First-principles data

Al(401) (#225), vicinal to (100), no surface reconstruction / DFT-PBEsol (remark: not checked against measurements) / work function: 4.3 eV [measured: Al (Fm-3m): work function 4.08 eV (approximate, electrode metal)]
CoSi(210) (#198), outer planes as cut: CoSi/CoSi/CoSi/Si at depths of 0.0/1.4/1.6/1.7 Å / RPBE//rev-vdW-DF2 (remark: not checked against measurements) / work function: 4.3 eV [measured: CoSi (P213): work function 4.87 eV (polycrystal)]
TiSi2(011) (#70), outer planes as cut: Si2/Ti2/Si2/Si2 at depths of 0.0/1.0/1.9/3.0 Å, axes: 4.8 × 8.3 × 8.5 Å / r2SCAN+rVV10//rev-vdW-DF2 (remark: not checked against measurements) / work function: 5.0 eV [measured: TiSi2 (Fddd): work function 3.95 eV]
Al3Sc(111) (#221) / r2SCAN+rVV10//rev-vdW-DF2 (remark: not checked against measurements) / work function: 4.4 eV
Rh2Si (Pnma), (111) surface, outer planes as cut: Rh/Rh/Rh/Rh at depths of 0.0/0.1/0.3/0.5 Å, axes: 5.5 × 3.9 × 7.4 Å / rev-vdW-DF2 (remark: not checked against measurements) / work function: 4.6 eV
Ru(0001) with Mg in a quarter of its top layer / r2SCAN+rVV10 (remark: the slab's magnetism may be an artefact; the added element's arrangement is assumed) / work function: 4.6 eV
RhAl (Pm-3m), (100) surface, outer planes as cut: Rh/Al/Rh/Al at depths of 0.0/1.5/3.0/4.5 Å / optB88-vdW//rev-vdW-DF2 (remark: not checked against measurements) / work function: 4.7 eV
Co(0001) with a top layer of composition Co0.75Si0.25 / RPBE (remark: the added element's arrangement is assumed) / work function: 4.6 eV